| Formula | Symmetry | System | Method | Remark | Result |
|---|---|---|---|---|---|
| Ta4CoP | P4/mcc | (101) surface, 7.7 Å film | DFT (r2SCAN) | - | work function 4.25 eV |
| Cr₄Ru | I4/m | (100) face, 9.6 Å thin film | DFT-PBEsol | - | work function 4.38 eV |
| SrMg₃SnN₄ | Cm | (010) face, 5.2 Å thin film | hybrid DFT (HSE06) | - | electron affinity 3.72 eV |
| Y₆Ge₂SbSe₃ | P1̄ | S dopant on a Se site (site 2 of 2), site fraction 1/12 | MACE-MPA-0 (machine-learned potential) | - | substitution energy -0.12 eV |
| MgIr2O6 | P42/mnm | neutral Ir vacancy, 36-atom cell, from the pure elements | vdW-DF-cx | doubtful: it includes the strain energy of another functional's geometry | formation energy 5.64 eV |
| HfNbMn₂ | Fm3̄m | (110) face, 6.5 Å thin film | HISS | - | theoretical band gap 0.00 eV |
| GdCo₂B₂ | - | slab cut parallel to the (101) plane, ~10 Å thick, outermost Co replaced by Ir | DFT (r2SCAN) | - | net magnetic moment 1.43 μB/atom |
| ordered Hf₀.₅Ti₀.₅S₂ | P2₁ | - | DFT-PBEsol | without LO-TO splitting | highest zone-center phonon frequency 405 cm-1 |
| LaRuCo₂ | R3m | (112̄0) face, 6.2 Å thin film | AM05 | doubtful: it includes the strain energy of another functional's geometry | surface energy 2.03 J/m2 |
| TiIr₃ | P6₃/mmc | (0001) face, 8.8 Å thin film | DFT-PBEsol | - | work function 5.07 eV |
| bixbyite Y₂O₃ | - | As dopant on an O site, site fraction 1/24 | DFT (r2SCAN) | - | net spin moment of the cell 1 μB; largest spin moment on one atom 0.312 μB |
| ordered Cs₀.₅Rb₀.₅C | Pnma | neutral antisite Cs on the Rb sublattice, 32-atom supercell | DFT (LDA) | - | theoretical widest gap near the Fermi level 3.180 eV; theoretical gap between filled and empty levels 3.180 eV |